When an isolated pair of neutral Os and Tl atoms (lowest electronic state found, classical scattering by the repulsive part of the potential, by centre-of-mass energy) is calculated with scalar-relativistic CCSD(T) (remark: not checked against measurements; less sure, as one determinant describes the pair poorly), the momentum-transfer cross section (at 100 eV) is 5.98 Å² and the momentum-transfer cross section (at 300 eV) is 3.93 Å².